{"formula": "AgBi₂O₂I₃", "sg": "P4/nmm", "xc": "r2SCAN+rVV10", "energy of formation [eV/atom]": -0.88}